Formula, Symmetry, Case, Theory, Remark, Result
C11b Ti2Pd, -, "-2.25% strain along the [100] axis, no transverse cell relaxation", PET-OMAD-S (machine-learned potential), -, "energy relative to the unstrained cell 4.971 meV/atom; uniaxial stress, positive in tension -4.697 GPa"
InAl2N3, I-4m2, -0.5% equibiaxial strain in (001), DFT-PBEsol, -, "energy relative to the unstrained cell 0.437 meV/atom; mean in-plane stress, positive in tension -1.067 GPa"
Li3Tl2Br5, C2/m, "+1% biaxial strain in (001), no Poisson relaxation", DFT-PBEsol, -, "energy relative to the unstrained cell 0.848 meV/atom; mean in-plane stress, positive in tension 0.497 GPa"
In5As4Sb, I-4, +1.2% shear strain between [001] and [110], PET-OMat-S (machine-learned potential), -, energy relative to the unstrained cell 0.452 meV/atom; shear stress 0.386 GPa
ordered AlAs0.8Sb0.2, I-4m2, "+1% strain along the [001] axis, no transverse cell relaxation", DFT-r2SCAN, -, "energy relative to the unstrained cell 0.805 meV/atom; uniaxial stress, positive in tension 1.077 GPa"
stannite-type Cu2ZnGeSe4, -, uniaxial [100] strain of -1.2%, PET-MAD-S 1.6 (machine-learned potential), -, "energy relative to the unstrained cell 0.462 meV/atom; uniaxial stress, positive in tension -0.542 GPa"
Al2TeSe4, I4/m, uniaxial [110] strain of -3%, SOGGA, -, "energy relative to the unstrained cell 3.470 meV/atom; uniaxial stress, positive in tension -1.525 GPa"
CdZn4Te5, P3m1, +2% biaxial strain in the (0001) plane, DFT-r2SCAN, -, "energy relative to the unstrained cell 6.924 meV/atom; mean in-plane stress, positive in tension 1.796 GPa"
MgNb2Ni3, P4/mmm, -0.8% equibiaxial strain in (001), PET-OMAD-S (machine-learned potential), -, "energy relative to the unstrained cell 0.896 meV/atom; mean in-plane stress, positive in tension -1.319 GPa"
PtAg3, Pm-3m, "+2% biaxial strain in the (111) plane, other dimensions held", EAM (force field), -, "energy relative to the unstrained cell 11.40 meV/atom; mean in-plane stress, positive in tension 5.258 GPa"
Fr2AsCl5, I4mm, -0.75% equibiaxial strain in (001), PET-MAD-S 1.6 (machine-learned potential), -, "energy relative to the unstrained cell 0.255 meV/atom; mean in-plane stress, positive in tension -0.136 GPa"
tiemannite (HgSe), -, "-1.5% strain along the [111] axis, no transverse cell relaxation", N12, -, "energy relative to the unstrained cell 1.722 meV/atom; uniaxial stress, positive in tension -1.152 GPa"
Sc2Se3, Pnma, +1.5% equibiaxial strain in (001), DFT-PBEsol, -, "energy relative to the unstrained cell 4.068 meV/atom; mean in-plane stress, positive in tension 2.098 GPa"
B3 AlP, -, "+3% biaxial strain in (111), no Poisson relaxation", PET-OMAD-S (machine-learned potential), -, "energy relative to the unstrained cell 22.04 meV/atom; mean in-plane stress, positive in tension 5.404 GPa"
ilmenite-type LiNbO3, -, shear strain of +3% between the [1-100] and [11-20] directions, rev-vdW-DF2, -, energy relative to the unstrained cell 1.804 meV/atom; shear stress 1.678 GPa
ordered Sn0.25Si0.75, P-6m2, uniaxial [0001] strain of +1%, mBEEF, -, "energy relative to the unstrained cell 1.396 meV/atom; uniaxial stress, positive in tension 1.848 GPa"
ordered CdS0.25Se0.75, R3m, -1% equibiaxial strain in (0001), Stillinger-Weber (force field), -, "energy relative to the unstrained cell 2.041 meV/atom; mean in-plane stress, positive in tension -1.230 GPa"
ordered Cd0.25Zn0.75O, R3m, -0.8% equibiaxial strain in (11-20), SevenNet-l3i5 (machine-learned potential), -, "energy relative to the unstrained cell 0.983 meV/atom; mean in-plane stress, positive in tension -1.454 GPa"
ordered PbSnSeS0.5Te0.5, Cm, "+3% biaxial strain in (001), no Poisson relaxation", DFT-PBEsol, -, "energy relative to the unstrained cell 15.79 meV/atom; mean in-plane stress, positive in tension 2.600 GPa"
palmierite-type Sr3V2O8, -, +3% equibiaxial strain in (10-10), PET-MAD-S 1.6 (machine-learned potential), -, "energy relative to the unstrained cell 12.09 meV/atom; mean in-plane stress, positive in tension 4.312 GPa"
BaAgGa3, I4mm, +1.6% biaxial strain in the (001) plane, BLYP, doubtful, energy relative to the unstrained cell 1.695 meV/atom
BaSr3SbBr5, Imm2, "-2.4% biaxial strain in (010), no Poisson relaxation", PET-OMat-S (machine-learned potential), -, "energy relative to the unstrained cell 7.960 meV/atom; mean in-plane stress, positive in tension -1.456 GPa"
CdZn3Te4, P-4m2, +1.6% biaxial strain in the (001) plane, Stillinger-Weber (force field), -, "energy relative to the unstrained cell 3.522 meV/atom; mean in-plane stress, positive in tension 1.181 GPa"
AcCuOTe, P4/nmm, +2% biaxial strain in the (001) plane, DFT-PBEsol, -, "energy relative to the unstrained cell 5.936 meV/atom; mean in-plane stress, positive in tension 2.238 GPa"
ordered In0.2Ga0.6Al0.2Sb, R3m, +1% equibiaxial strain in (0001), DFT-r2SCAN, -, "energy relative to the unstrained cell 2.097 meV/atom; mean in-plane stress, positive in tension 1.087 GPa"
ZrPtS3Te, P3m1, +0.5% equibiaxial strain in (0001), rVV10, -, "energy relative to the unstrained cell 0.476 meV/atom; mean in-plane stress, positive in tension 0.682 GPa"
ZnCd2C3N6, C2/m, +2% equibiaxial strain in (010), optB88-vdW, -, "energy relative to the unstrained cell 6.424 meV/atom; mean in-plane stress, positive in tension 3.991 GPa"
A15 V3Ir, -, uniaxial [001] strain of +3%, SevenNet-0 (machine-learned potential), -, "energy relative to the unstrained cell 1.555 meV/atom; uniaxial stress, positive in tension 1.461 GPa"
Ta2TiSi2C5, P3m1, "-4.5% biaxial strain in (11-20), no Poisson relaxation", PET-OMAD-S (machine-learned potential), -, "energy relative to the unstrained cell 80.08 meV/atom; mean in-plane stress, positive in tension -25.16 GPa"
Mg2V2O7, C2/m, -1% equibiaxial strain in (100), DFT-r2SCAN, -, "energy relative to the unstrained cell 1.288 meV/atom; mean in-plane stress, positive in tension -1.709 GPa"
CaScCu2Pb2, P-3m1, +1% biaxial strain in the (0001) plane, r²SCAN+SOC, doubtful, energy relative to the unstrained cell 1.514 meV/atom
baddeleyite-type TaNO, -, "+1.6% biaxial strain in (010), no Poisson relaxation", r²SCAN+D3(BJ)-ATM+SOC, -, "energy relative to the unstrained cell 10.81 meV/atom; mean in-plane stress, positive in tension 9.862 GPa"